With r²SCAN, we obtain for Y$_{4}$Ir$_{2}$Ag in R-3m, rhombohedral an average atomic basin volume of yttrium from Bader analysis of 16.5 Å3, an average atomic basin volume of iridium from Bader analysis of 36.9 Å3 and an average atomic basin volume of silver from Bader analysis of 23.7 Å3.

Calculations on TiNbCP in P-6m2, hexagonal with r²SCAN yield an optical dielectric constant (real part, 633 nm) of 3.1 and an imaginary dielectric function ε$_{2}$(633 nm) of 23.

Calculations on Zr$_{3}$Ni$_{2}$Rh$_{2}$As$_{4}$ in Pm, monoclinic with r²SCAN yield a mean atomic volume of 16.8 Å³/atom.

With r²SCAN, we obtain for Sc$_{2}$Rh$_{6}$C in Fm-3m, cubic a CIELAB lightness L* of 78, an a* of -4, a b* value of -2 and a C*$_{ab}$ of 4.

Calculations on BiSc$_{6}$Se$_{4}$ in Cmcm, orthorhombic with r²SCAN yield a Sc–Se nearest-neighbor distance of 2.59 Å and a Bi–Sc nearest-neighbor distance of 2.96 Å.

With r²SCAN, we obtain for RbNaO in P4/nmm, tetragonal a r2SCAN-calculated gap in the absence of spin-orbit effects of 2.92 eV.

With r²SCAN, we obtain for Pd8Zn in I4/mmm a CIELAB lightness L* of 86, an a* of 0.00, a b* value of 4 and a C*$_{ab}$ of 4.

Calculations on Sr$_{3}$CaI$_{2}$Br$_{6}$ in C2/m, monoclinic with r²SCAN+rVV10 yield a mean atomic volume of 38.5 Å³/atom.

With r²SCAN, we obtain for NdGaGe$_{2}$O$_{7}$ in P2$_{1}$/c, monoclinic a n(Nd 5d) per atom summed over filled states of 1.1, a centroid of the occupied Nd 5d PDOS (E$_{VBM}$ = 0) of -2.59 eV, a n(Ga 4s) per atom summed over filled states of 0.5, a centroid of the occupied Ga 4s PDOS (E$_{VBM}$ = 0) of -6.00 eV, a n(Ga 4p) per atom summed over filled states of 0.7 and a centroid of the occupied Ga 4p PDOS (E$_{VBM}$ = 0) of -3.61 eV.

Calculations on TiCr$_{5}$ in Cmmm, orthorhombic with r²SCAN yield an average interband contribution to Im(ε) in the 800–2500 nm range of 19.

With r²SCAN, we obtain for TaRhIr in P6$_{3}$/mmc, hexagonal a Ta–Rh nearest-neighbor distance of 2.54 Å and a first-neighbor distance r(Ir–Ir) of 2.73 Å.

With r²SCAN, we obtain for FeNi2CuN in P4/mmm an unscreened Drude plasma energy of 2.25 eV, a minimum principal-axis bare plasma energy ħω_p,min of 1.79 eV, an energy of the lowest plasmon mode of 12.17 eV, a −Re(ε)/Im(ε) at a wavelength of 633 nm of 0.11, a solar absorptance at zero transmittance of 47 % and a T$_{lum}$ (film thickness 10 nm) of 34 %.